Crystal  Symmetry  System  Method  Remark  Result
GaN with 41.7% cation-site Sc doping in the layered-hexagonal (h-BN-type) phase, layers held planar  -  clamped to the wurtzite phase's (0001) plane at 0% biaxial strain, one quasi-random Ga28Sc20N48 cell  r²SCAN  not checked against measurements  energy above the wurtzite film 266.3 meV per formula unit
Si  Fd-3m  Ti on Si's site at the extrinsic stacking fault on (111), charge 0  PBEsol on rescaled r2SCAN geometries (VASP)  not checked against measurements  ΔE_seg (site adjacent to the fault plane, nearest position, negative = segregation favored) -0.027 eV; segregation energy at the lowest-energy site near the fault (negative = bound) -0.029 eV